| Compound | Symmetry | System | Method | Spectral reflectance at 589 nm [%] | Optical constant n at 589 nm | Extinction coefficient at 589 nm | Optical constant n at 193 nm | Extinction coefficient at 193 nm |
|---|---|---|---|---|---|---|---|---|
| Mn2IrCo2PdGa2 | P-4m2 | at 4 GPa | PBEsol | 52.16 | 3.505 | 3.002 | 1.591 | 1.760 |